DFT results

According to optB88-vdW//rev-vdW-DF2, the reaction MoO2Br2(g) + 2 H2(g) + 2/3 NH3(g) → Mo(s) + 1/3 N2(g) + 2 HBr(g) + 2 H2O(g) (remark: this method missed its lab check, putting depositions too far uphill) has an electronic reaction energy of 1.49 eV, a reaction free energy with each gas at 1 bar (200 °C) of 1.11 eV, a reaction free energy with each gas at 1 bar (300 °C) of 1.00 eV and a reaction free energy with each gas at 1 bar (400 °C) of 0.89 eV.
According to r2SCAN+rVV10//rev-vdW-DF2, the reaction Ru(PF3)5(g) + 15/2 H2(g) + 5 NH3(g) → Ru(s) + 5/2 N2(g) + 5 PH3(g) + 15 HF(g) (remark: this method missed its lab check, putting depositions too far uphill) has an electronic reaction energy of 15.47 eV, a reaction free energy with each gas at 1 bar (200 °C) of 7.77 eV, a reaction free energy with each gas at 1 bar (300 °C) of 6.29 eV and a reaction free energy with each gas at 1 bar (400 °C) of 4.82 eV.